First-principles data

crystal	theory	elastic constant C44 [GPa]	Poisson's ratio (Hill average)
1T-HfSe₂	MACE-MPA-0+D3(BJ) (machine-learned potential)	13.26	0.172